Crystal, Symmetry, Method, Resistivity ρ at 300 K [μΩ cm]
Ti2Ag2C, R-3m, GGA-PBEsol, 33